DFT results

formula  case  method  remark  adsorption energy, defined as E(adsorbate/surface) − E(surface) − E(free adsorbate) [eV]
EtCOOH adsorbed on amorphous SiO2 with 4.1 OH per nm²  undissociated, 0.69 molecules/nm²  r²SCAN+rVV10 in VASP  this method missed its lab check; one small patch, and a learned potential made the glass; the surface is metastable, as it has a lower form  -1.19